First-principles data

Within r²SCAN+rVV10, the (10-1) surface of KNa3Al4Te6 (C2/m, monoclinic) is found to have a specific surface energy of 0.40 J/m2.
Within r²SCAN+rVV10, the (110) surface of Cs2LiSbCl6 (Fm-3m) is found to have a specific surface energy of 0.27 J/m2.
The (10-1) surface of Ag16Cu8OsO4(PO4)7 (P1, triclinic) was studied in r2SCAN (remark: may be polar), where its specific surface energy equals 0.44 J/m2.
The (0001) surface of LiTaO2 (P63/mmc, hexagonal) was studied in r²SCAN+rVV10 (remark: may be polar), where its specific surface energy equals 2.38 J/m2.
Within r²SCAN+rVV10, the (10-13) surface of BiTeBr (bismuth tellurium bromide) (P3m1, trigonal) is found to have a specific surface energy of 0.33 J/m2.
Within r2SCAN, the (110) surface of NbCo2B4 (Immm, orthorhombic) (no spin) is found to have a specific surface energy of 2.64 J/m2.
Within r2SCAN, the (21-30) surface of Ba4H6O (P63mc, hexagonal) is found to have a specific surface energy of 0.36 J/m2.
Within r2SCAN, the (112) surface of alpha-CsReO4 (I41/amd) is found to have a specific surface energy of 0.12 J/m2.